{"formula": "2H-MoTe2", "sg": "P63/mmc", "case": "Be on Mo's site, with the pure elements as reservoirs", "xc": "hybrid DFT (HSE06)", "remark": "not converged with the cell's size; a hybrid suits this metal reservoir poorly; not checked against measurements", "formation energy with Fermi level at valence band top (charge 0) [eV]": 3.00}
{"formula": "elementary step SiI3N(C(CH3)(NCH3))(CH3)* → I* + SiI2N(C(CH3)(NCH3))(CH3)* on Ni/Si-terminated NiSi(010), axis setting b < a < c", "xc": "r2SCAN+rVV10//rev-vdW-DF2", "remark": "not checked against measurements; a lower, chelated state may have been missed", "reaction energy (each species adsorbed separately) [eV]": -1.79}
{"formula": "gas-phase dissociation Ti(OMe)4(NHMe2)⁺ (in loosely held pieces) → Ti(OMe)3(NHMe2) + OCH3⁺ (rearranged)", "xc": "ωB97M-V//ωB97X-D3(BJ)", "remark": "not checked against measurements; DFT may falsely share the charge between the ion's pieces", "dissociation energy at 0 K [eV]": 3.33}
{"formula": "amorphous Cu50Zr50 with one Cu atom replaced by Y", "case": "arithmetic mean over sites", "xc": "PBEsol on r2SCAN geometries", "remark": "not checked against measurements; a learned potential made the glass", "substitution energy (against bulk Y and bulk Cu) [eV]": 1.40}
{"formula": "amorphous InGaZnO4 (cooled at 270 K/ps)", "case": "hydroxyl's O at interstitial H (charge +1)", "xc": "HSE06 ΔSCF on r2SCAN geometries", "remark": "a learned potential made the glass; without the cell's charged background, about 0.2 eV higher per unit of positive charge; some sites include a lasting rearrangement of the glass", "core-level O 1s binding-energy shift (relative to its element's mean in the defect-free film, mean over 36 sites) [eV]": 1.60, "core-level O 1s binding-energy shift (relative to its element's mean in the defect-free film, lowest of 36 sites) [eV]": 0.33, "core-level O 1s binding-energy shift (relative to its element's mean in the defect-free film, highest of 36 sites) [eV]": 2.53, "core-level O 1s binding-energy shift (relative to its element's mean in the defect-free film, mean over the 7 sites where it's bonded to 2 In and 1 Zn) [eV]": 1.42}
{"formula": "In-Ga-Zn oxide (amorphous, 1:3:2 metal atomic ratio)", "case": "metal with a share of the trapped electrons at an O vacancy (charge 0)", "xc": "HSE06 ΔSCF on r2SCAN geometries", "remark": "not checked against measurements; a learned potential made the glass; some sites include a lasting rearrangement of the glass", "core-level Ga 2p binding-energy shift (relative to its element's mean in the defect-free film, mean over 35 sites where that is Ga) [eV]": -0.34, "core-level Ga 2p binding-energy shift (relative to its element's mean in the defect-free film, lowest of 35 sites where that is Ga) [eV]": -0.83, "core-level Ga 2p binding-energy shift (relative to its element's mean in the defect-free film, highest of 35 sites where that is Ga) [eV]": 0.28, "scatter (1σ) of the core-level Ga 2p binding-energy shift (over 35 sites where that is Ga) [eV]": 0.27, "core-level Ga 2p binding-energy shift (relative to its element's mean in the defect-free film, mean over the 32 sites where it's bonded to 3 O) [eV]": -0.35, "core-level Ga 2p binding-energy shift (relative to its element's mean in the defect-free film, mean over the 3 sites where it's bonded to 4 O) [eV]": -0.23}
{"formula": "cubic BN", "case": "vanadium-on-B substitution, charge +2, atom: N with 3 B at 1.59 Å and 1 V at 1.75 Å, 1.7 Å from the defect", "xc": "HSE06 ΔSCF on r2SCAN geometries", "remark": "such values missed their lab check", "core-level N 1s binding-energy shift (relative to the perfect crystal) [eV]": 1.59}
{"formula": "In-Ga-Zn oxide (amorphous, 1:2:1 metal atomic ratio)", "case": "O atom (of a hydroxyl; neighbours Ga at 1.89 Å (which has 4 O), Ga at 1.97 Å (5 O); H at 0.984 Å; 0.98 Å from the defect) at interstitial H (charge +1; as a hydroxyl; nearest metals Ga at 2.3 Å, Ga at 2.4 Å, In at 2.8 Å, Ga at 2.9 Å and In at 3.0 Å)", "xc": "HSE06 ΔSCF on r2SCAN geometries", "remark": "a learned potential made the glass; includes a lasting rearrangement of the glass; without the cell's charged background, about 0.2 eV higher per unit of positive charge", "core-level O 1s binding-energy shift (relative to its element's mean in the defect-free film) [eV]": 2.08}
{"formula": "amorphous indium-zinc oxide (2:1 In:Zn)", "case": "O atom (bonded to 3 In and 1 Zn; 2.77 Å from the defect) at an O vacancy (charge +2; the missing O was bonded to 4 In; nearest metals In at 2.4 Å, In at 2.5 Å, In at 2.5 Å, In at 2.7 Å and Zn at 3.5 Å)", "xc": "DFT (r2SCAN)", "remark": "not checked against measurements; a learned potential made the glass; without the cell's charged background, about 0.2 eV higher per unit of positive charge; with the core hole its sign may differ", "initial-state O 1s binding-energy shift (relative to its element's mean in the defect-free film) [eV]": 0.55, "initial-state O 1s binding-energy shift (relative to the same atom without the defect) [eV]": 0.21}
{"formula": "α-Al2O3", "sg": "R-3c", "case": "Pd on Al's site, charge -1, spin 1, about C3 symmetry, nucleus: O with 4 Al at 1.82 to 2.01 Å, 4.22 Å from the atom with the most spin, mean of 3 alike", "xc": "hybrid DFT (HSE06)", "remark": "the sign means little, as η is near 1", "quadrupole coupling eQVzz/h of ¹⁷O [MHz]": 2.18, "field-gradient asymmetry η": 0.91}
{"formula": "decomposition of surface-bound IrF6 to surface-bound IrF5 and F on Ir(211) with 7.3 coadsorbed CO per nm²", "case": "simulation cell of 1.09 nm² in the surface plane", "xc": "rev-vdW-DF2", "remark": "this method missed its lab check on clean surfaces' barriers; the layer has a lower arrangement that the search missed; the barrier may be too high, as the path starts above the reactants' lowest state; the layer rearranges into a higher form than its reference, and a lower one may exist; any barrier to entering the layer is left out", "energy of the transition state relative to the gas-phase reactant [eV]": -1.88}
{"formula": "monoclinic HfO2", "sg": "P21/c", "case": "Sc–Nb defect pair (ScHf–NbHf), charge -1, spin 1/2, about C1 symmetry, nucleus: Hf with 7 O at 2.05 to 2.26 Å, 3.29 Å from the atom with the most spin", "xc": "hybrid DFT (HSE06)", "remark": "hardly checked against measurements for such a metal; the isotropic part lacks core polarization", "isotropic ¹⁷⁷Hf hyperfine coupling a [MHz]": 7.99, "axial ¹⁷⁷Hf hyperfine coupling b (A∥ = a + 2b) [MHz]": 0.30}
{"formula": "the reaction TiBr4* → TiBr3* + Br* on Al-terminated Al3Ti(110) precovered with 7.1 CH3 per nm²", "case": "1.4 nm² cell", "xc": "r2SCAN+rVV10//rev-vdW-DF2", "remark": "the same calculation in rev-vdW-DF2 missed its lab check on clean surfaces' barriers; an adsorbed state may be short-lived; the layer has a lower arrangement that the search missed; the search may have missed a lower arrangement of the layer; the layer is metastable; getting through the layer probably has a higher barrier", "activation barrier from the adsorbed reactant [eV]": 1.01}
{"formula": "aqueous cleavage of the Si-N bond of Si(OSi(OH)3)(OH)2-NHSiH3 (a cluster model of nitride with silica on it) by H3PO4 with H3O⁺", "case": "1 M pre-complexed etchant, +3 explicit H2O, associative route", "xc": "r2SCAN-D4/SMD//B3LYP-D4", "remark": "this method missed its lab check", "Gibbs energy of the reactant complex relative to the separated reactants (25 °C) [kJ/mol]": 8.7, "Gibbs energy of the first transition state relative to the separated reactants (Si-O forms, 25 °C) [kJ/mol]": 19.2, "Gibbs energy of the intermediate relative to the separated reactants (adduct, 25 °C) [kJ/mol]": -4.8, "Gibbs energy of the second transition state relative to the separated reactants (Si-N breaks, 25 °C) [kJ/mol]": 8.8, "Gibbs energy of the product complex relative to the separated reactants (25 °C) [kJ/mol]": -53.5}
{"formula": "MoSi2", "sg": "I4/mmm", "case": "cleavage along a (001) plane doped with Ti at Mo sites, C11b-type structure, Ti coverage 2.44 nm⁻² (1 per 4 in-plane primitive cells), neutral supercell, cut across a 1.33 Å interplanar gap, both faces Si-terminated", "xc": "RPBE on rescaled r2SCAN geometries", "remark": "not checked against measurements", "change in the rigid work of separation per Ti atom (from the pure crystal's) [eV]": -0.44, "peak traction (in rigid separation, estimated at r2SCAN's peak opening) [GPa]": 30.8, "relative change in the peak traction (from the pure crystal's, estimated at r2SCAN's peak opening) [%]": -4.4}
{"formula": "4H-SiC", "case": "Y-on-Si substitution (YSi), 4H, Si(k) site, neutral charge state, 1 unpaired electron, directionally averaged", "xc": "HSE06 (partly with r2SCAN force constants) + T-matrix and Boltzmann transport", "remark": "the same calculation in r2SCAN missed its lab check; leaves out scattering by the defect's spin or reorientation; rough, as it's largely extrapolated to long waves; rough, as its electronic state depends on the k-points", "lattice thermal conductivity at 300 K (1e21 defects/cm³) [W/(m K)]": 46.0}
{"formula": "the reaction CH3OH* → CH3O* + H* on Ru(0001) precovered with 5.9 CO per nm²", "case": "1.02 nm² cell", "xc": "r2SCAN+rVV10//rev-vdW-DF2", "remark": "the same calculation in rev-vdW-DF2 missed its lab check on clean surfaces' barriers; any barrier to entering the layer is left out", "energy of the transition state relative to the gas-phase reactant [eV]": -0.17}
{"formula": "the reaction Si3H8* → SiH3SiHSiH3* + H* on Si-terminated NiSi2(111) precovered with 15.6 Ni per nm²", "case": "1.15 nm² cell", "xc": "harmonic transition-state theory on rev-vdW-DF2", "remark": "this method missed its lab check on clean surfaces' barriers; an adsorbate has partly split; it may split as it lands; the barrier may be far too high, as the path may not begin at the reactant's lowest pose", "log10 of the forward rate constant in s⁻¹ (200 °C)": 8.2, "log10 of the forward rate constant in s⁻¹ (300 °C)": 9.1, "log10 of the forward rate constant in s⁻¹ (400 °C)": 9.7}
{"formula": "clean Si(001)-2×1, strained by +1.5% in its plane", "case": "reaction Sn (adatom) + Si (top layer) → Sn (top layer) + Si (adatom) (an adatom's exchange into the top layer), 2.44 nm² cell", "xc": "r2SCAN+rVV10", "remark": "its electronic state is in doubt", "zero-point correction to the activation barrier [eV]": -0.01}
{"formula": "amorphous GeSe2", "case": "reaction Ge-Se + HBr → Ge-Br + H-Se of one molecule with one Ge-Se bond, at one 2.5 Å bond picked for a low transition state, with the attacked Ge bonded to 3 Se, and the leaving Se to 2 Ge at an angle of 93° to the bond", "xc": "transition-state theory on r2SCAN+rVV10", "remark": "not checked against measurements; a learned potential made the glass; no tunnelling or back reaction", "log10 of the prefactor in s⁻¹ (including the zero-point term, 900 °C)": 12.0}
{"formula": "ZnS in the flat-layer P6_3/mmc-type hexagonal structure (planarity imposed), 8.33% of cation sites occupied by Mg", "case": "σ = 0, single SQS configuration, Zn44Mg4S48", "xc": "r2SCAN+rVV10", "volume per cation site [Å³]": 39.27, "c/a ratio": 1.453}
{"formula": "Al3GaP4", "sg": "P-43m", "case": "Ir-on-Ga substitution (IrGa), ordered phase of the alloy", "xc": "G0W0 from r2SCAN + r2SCAN relaxation energies", "remark": "spin-orbit coupling matters here, and is left out; less sure for a partly filled d or f shell; not converged with the cell's size; not checked against measurements", "transition level above valence band (+2/+1) [eV]": 0.42}
{"formula": "one extra Sn atom in organosilicate glass (SiCOH) with a 1:1 methyl:Si ratio", "case": "charge state 0, averaged over the lowest-energy site in each cell", "xc": "DFT (r2SCAN)", "remark": "not checked against measurements; the glass is a bond-switching model", "solution energy (against bulk Sn) [eV]": 2.16, "solution energy (against a free Sn atom) [eV]": -0.96}
{"formula": "thermal ALD of CuAl2 on Al-terminated θ-CuAl2(001) from Cu(P(CH3)3)Cp, then Al(CH3)3", "case": "doses: 10 Pa for 2 s then 100 Pa for 10 s, with 5 s purges", "xc": "a mean-field microkinetic model on r2SCAN+rVV10//rev-vdW-DF2 (worse than guessing on published processes)", "remark": "this model missed its lab check; the precursor already loosens a ligand as it lands; the model has no sink for the precursor's carbon, so any that stays limits growth; saturation is unsure, as dense layers rebuild the surface; the cycles deposit an excess of the co-reactant's metal, off the film's composition, with solid C favoured; the co-reactant alone keeps depositing its own metal", "net Cu growth per cycle (400 °C) [atoms/nm²]": 0.44}
{"formula": "monoclinic ZrO2", "sg": "P21/c", "case": "Ta–Sr defect pair (TaZr–SrZr), charge 0, spin 1/2, about C1 symmetry, nucleus: Sr with 7 O at 2.33 to 2.47 Å, part of the defect, 2.38 Å from the atom with the most spin", "xc": "DD-PBE0 on HSE06 geometries", "remark": "this charge is never the stable one; the isotropic part lacks core polarization", "isotropic ⁸⁷Sr hyperfine coupling a [MHz]": -16.1, "axial ⁸⁷Sr hyperfine coupling b (A∥ = a + 2b) [MHz]": -5.13}
{"formula": "three-coordinate B bonded to three Ge atoms in place of a dangling-bond Ge near the GeO2/Ge(001) boundary", "case": "in the germanium, 0.8 Å away from interface 1", "xc": "hybrid DFT (HSE06)", "remark": "one site in one model", "net spin moment (charge state 0) [μB]": 0.00, "length of the B atom's shortest bond, to Ge (charge state 0) [Å]": 2.047, "intrinsic atomic orbital (IAO) charge of the B atom (charge state 0) [e]": -0.37}
{"formula": "rutile SnO2", "sg": "P42/mnm", "case": "Nb on Sn's site next to a vacancy of Sn, charge -2, spin 1/2, about C1 symmetry, nucleus: Sn with 6 O at 2.04 to 2.08 Å, 3.98 Å from the atom with the most spin", "xc": "PBEsol on HSE06 geometries", "net spin on the atom (in its Voronoi cell) [electrons]": -0.001}
{"formula": "aqueous oxidation of the Si-P bond of Si(OH)3-PH2 (a cluster model of phosphorus-doped silicon) by H2O2", "case": "3 additional explicit water molecules, 1 M etchant, stepwise oxidation", "xc": "ωB97M-V/SMD//B3LYP-D4", "remark": "this method missed its lab check", "Gibbs energy of the reactant complex relative to the separated reactants (25 °C) [kJ/mol]": 20.3, "Gibbs energy of the intermediate relative to the separated reactants (adduct, 25 °C) [kJ/mol]": 85.7, "Gibbs energy of the second transition state relative to the separated reactants (P-O forms, Si-P breaks, O-O breaks and 2 H transfers, 25 °C) [kJ/mol]": 113.8, "Gibbs energy of the product complex relative to the separated reactants (25 °C) [kJ/mol]": -410.0}
{"formula": "NH3-assisted hydrolysis of the Si–Ge bond in the SiGe cluster model SiH(GeH3)(OH)-GeH3 in aqueous solution", "case": "extra explicit waters: 3, etchant: 1 M, mechanism: associative", "xc": "B3LYP-D4/C-PCM", "remark": "this method missed its lab check; ωB97M-V's barriers for Ge and SiGe are far above those from measured etch rates", "Gibbs energy rise at 25 °C (between the two points that set ωB97M-V's barrier) [kJ/mol]": 61.1}
{"formula": "a parallel bilayer of GaSe-type InS on SnSe2 with its upper layer shifted 5/6 of the cell's long diagonal from AbC CaaC stacking", "case": "sites lettered from the bottom, anions in capitals, strained to a common lattice, AbC AbbA is at 1/3", "xc": "r2SCAN+rVV10", "remark": "not checked against measurements", "energy relative to AbC AbbA stacking [meV per unit cell]": 50.83, "interlayer spacing between the facing atomic planes [Å]": 3.509, "electrostatic potential step (vacuum above minus below) [mV]": 3.4}
{"formula": "ZrN", "sg": "Fm-3m", "case": "freestanding 1.13 nm (110) film, 7 atomic layers thick, [001] transport direction, T = 300 K", "xc": "RPBE on rescaled r2SCAN geometries", "remark": "not checked against measurements", "ballistic conductance per width [G₀/nm]": 11.6, "ballistic conductance per cross-sectional area [×10¹⁵ S/m²]": 0.789, "ratio to the bulk's ballistic conductance per area": 0.766, "ratio to the bulk's conductivity (at the same constant relaxation time)": 0.554, "share of the ballistic conductance in the majority spin channel [%]": 50}
{"formula": "amorphous gallium-zinc oxide (1:5 Ga:Zn)", "case": "O atom (neighbours Ga at 1.88 Å (which has 4 O), Zn at 1.97 Å (4 O), Zn at 2.01 Å (3 O), Zn at 2.03 Å (4 O); 3.19 Å from the defect) at an O vacancy (charge +2; the missing O was bonded to 2 Ga and 1 Zn; nearest metals Zn at 2.3 Å, Ga at 2.9 Å, Ga at 2.9 Å, Zn at 3.0 Å and Zn at 3.2 Å)", "xc": "HSE06 ΔSCF on r2SCAN geometries", "remark": "not checked against measurements; a learned potential made the glass; includes a lasting rearrangement of the glass; without the cell's charged background, about 0.2 eV higher per unit of positive charge", "core-level O 1s binding-energy shift (relative to its element's mean in the defect-free film) [eV]": 0.48}